Task: estimate the r2SCAN result for an O atom (neighbours Ga at 2.04 Å (which has 5 O), In at 2.21 Å (6 O), In at 2.27 Å (6 O), In at 2.29 Å (6 O)) in amorphous indium gallium zinc oxide with an atomic ratio of In:Ga:Zn = 2:1:2 (non-defective cell, melt-quench realization 7) (remark: not checked against measurements; a learned potential made the glass).
Answer: O 1s XPS binding energy shift (initial-state approximation) referenced to the mean of all O sites in the defect-free film -0.32 eV